First-principles data

Silver substituting for mercury (Ag_Hg) in europium mercury tin sulfide EuHgSnS4 [Ama2] (sublattice concentration 1/4) was studied in DFT (PBEsol), where its a equals 10.14 angstrom, its lattice parameter b equals 10.13 angstrom, its c-axis length equals 6.526 angstrom, its average nearest-neighbor distance at the 4-coordinate dopant site equals 2.589 angstrom and its change in cell volume per atom equals -0.858 %.
Ni substituting for Ga in Heusler Co2MnGa [Fm-3m] (25% Ni) was studied in DFT (PBEsol), where its a equals 5.619 angstrom, its average nearest-neighbor distance at the 8-coordinate dopant site equals 2.402 angstrom and its change in cell volume per atom equals -0.744 %.
SnBePSb [Cc] was studied in hybrid DFT (HSE06), where its a equals 8.109 angstrom, its lattice parameter b equals 8.102 angstrom, its c-axis length equals 6.960 angstrom, its calculated density equals 4.974 g/cm^3, its mean nearest-neighbor separation equals 2.344 angstrom and its average distance between Sb and its 2 nearest neighbours equals 2.465 angstrom.
Within DFT (PBEsol), the silver niobium oxide AgNb3O8 [Cm] is found to have an a of 13.03 angstrom, a lattice parameter b of 3.824 angstrom and a c-axis length of 7.244 angstrom.
Within DFT (r2SCAN), the Ti-Mn-Fe compound TiMnFe4 [F-43m] (remark: doubtful) is found to have an a of 6.763 angstrom.
Within DFT (r2SCAN), In3AsSb2 [Cmc21] is found to have an a of 5.892 angstrom, a lattice parameter b of 6.142 angstrom, a c-axis length of 18.02 angstrom, a calculated density of 6.750 g/cm^3, a mean nearest-neighbor separation of 2.833 angstrom and a minimum interatomic distance of 2.684 angstrom.
Within DFT (PBEsol), gold substituting for nickel (Au_Ni) (site 4 of 4) in Mn-Co-Ni compound Mn3Co3Ni4 [P4mm] (doped with 12.5% gold) is found to have an a of 2.462 angstrom, a c-axis length of 17.87 angstrom, an average nearest-neighbor distance at the 12-coordinate dopant site of 2.572 angstrom and a change in cell volume per atom of 3.915 %.
Within DFT (r2SCAN), Te substituting for As (site 2 of 2) in In6PAs2Sb3 [P3m1] (1 in 6) is found to have an a of 4.496 angstrom, a c-axis length of 21.90 angstrom, an average nearest-neighbor distance at the 4-coordinate dopant site of 2.944 angstrom and a change in cell volume per atom of 1.968 %.
the Nb-Mo-Fe compound Nb5Mo4Fe [P4/mmm] was studied in DFT (PBEsol), where its a equals 3.174 angstrom, its c-axis length equals 15.73 angstrom, its calculated density equals 9.472 g/cm^3, its mean nearest-neighbor separation equals 2.733 angstrom and its minimum interatomic distance equals 2.691 angstrom.
Within DFT (r2SCAN), N substituting for O (3-fold site) in BaNiSe2O8 [R-3] (1 in 32) is found to have an a of 5.002 angstrom, a c-axis length of 22.54 angstrom, an average distance from the impurity site to its closest neighbour of 1.760 angstrom and a change in cell volume per atom of 0.109 %.
Rhenium substituting for niobium (Re_Nb) in monoclinic gadolinium niobate (doped with 12.5% rhenium) was studied in DFT (PBEsol), where its a equals 7.014 angstrom, its lattice parameter b equals 11.02 angstrom, its c-axis length equals 5.072 angstrom, its average nearest-neighbor distance at the 4-coordinate dopant site equals 1.887 angstrom and its change in cell volume per atom equals -0.291 %.
Arsenic substituting for tin (As_Sn) in a sheet of SnAc2At2 (sublattice concentration 1/7) was studied in DFT (r2SCAN), where its a equals 4.822 angstrom, its vertical distance between the top and bottom atoms equals 8.054 angstrom, its average nearest-neighbor distance at the 6-coordinate dopant site equals 3.268 angstrom and its relative change in area per atom equals -1.851 %.